## orthorhombic V3SrO7 (#59)
MVS results
calculated E_LUMO − E_HOMO: 1.104 eV

## pyrite-type PdN2 (#205)
hybrid DFT (HSE06) results
calculated E_LUMO − E_HOMO: 0.121 eV

## monoclinic Al2In3As2Sb3 (#8), mercury-on-aluminum substitution (HgAl) (site 2 of 2), substituted fraction x = 1/6
DFT-PBEsol results
calculated E_LUMO − E_HOMO: 0.000 eV

## tetragonal Rb2TeBr4I2 (#87), selenium-on-bromine substitution (SeBr), substituted fraction x = 1/20
revM06 results
calculated E_LUMO − E_HOMO: 2.479 eV
M_tot per cell: 1 Bohr magnetons
largest atomic spin magnetic moment: 0.544 Bohr magnetons

## orthorhombic ZrTe5 (#63)
HISS results
remark: doubtful
calculated E_LUMO − E_HOMO: 0.140 eV

## monoclinic CuSiO3 (#11), rhenium-on-copper substitution (ReCu), substituted fraction x = 1/6
rev-vdW-DF2 results
remark: not the ground state
calculated E_LUMO − E_HOMO: 0.000 eV

## orthorhombic NbKO3, nitrogen-on-oxygen substitution (NO) (5-fold site), substituted fraction x = 1/24
hybrid DFT (HSE06) results
calculated E_LUMO − E_HOMO: 1.871 eV
M_tot per cell: 1 Bohr magnetons
largest atomic spin magnetic moment: 0.693 Bohr magnetons

## monoclinic Ga5InAs3Sb3 (#8), mercury-on-gallium substitution (HgGa) (site 4 of 5), 10% Hg-doped
DFT-PBEsol results
calculated E_LUMO − E_HOMO: 0.000 eV